First-principles data

Ni4CoMn3 (P4/mmm), +3% biaxial strain in (001), no Poisson relaxation / r²SCAN / density of states within about 0.2 eV of the Fermi level: 0.511 states/eV per atom / spin polarisation near the Fermi level: -46.08 % / largest spin moment on one atom: 3.677 μB